bixbyite In2O3 (Ia-3), N on O's site next to a vacancy of O, net spin 1 μB at charge +2 and 0 μB at charge +1, in a metastable form at charge +1
functional: DFT (r2SCAN)
remark: one charge is never the lowest (negative U); such barriers missed their lab check, and real ones can be far lower
classical capture barrier from the configuration-coordinate curves (electron capture at charge +2): 0.02 eV
Marcus capture barrier (electron capture at charge +2): 0.03 eV

HfO4Zr (Pc), Si_Hf-V_O pair, O position, neighbour shell 2 Hf + 1 Zr averaging 2.11 Å, spin moment 1 μB at q = +1, 0 μB at q = 0, metastable at q = +1
functional: DD-r²SCAN
remark: it has rearranged away from the named sites; one charge is never the lowest (negative U); such barriers missed their lab check, and real ones can be far lower
classical capture barrier from the configuration-coordinate curves (electron capture at charge +1): 0.53 eV
Marcus capture barrier (electron capture at charge +1): 0.45 eV

β-Ga2O3, Ca_Ga-V_Ga pair, Ga sites with 4 O ligands, mean bond length 1.84 Å, and 4 O ligands, mean bond length 1.84 Å, net spin moment 4 μB when the charge is +2 and 3 μB when it is +1, metastable geometry at charge +1
functional: HISS
remark: it has rearranged away from the named sites; one charge is never the lowest (negative U); the same atoms are lower as another defect; the spin is unsure; the host also self-traps holes; such barriers missed their lab check, and real ones can be far lower
classical capture barrier from the configuration-coordinate curves (hole capture at charge +1): 0.00 eV
Marcus capture barrier (hole capture at charge +1): 0.00 eV

HfO2 (Pca21), interstitial O, net spin 0 μB at charge +2 and 1 μB at charge +1, in a metastable form at charge +2
functional: DFT (r2SCAN)
remark: one charge is never the lowest (negative U); one vibration describes it poorly; one charge would lose its carrier to a band; from an extrapolated curve; such barriers missed their lab check, and real ones can be far lower
classical capture barrier from the configuration-coordinate curves (hole capture at charge +1): 0.69 eV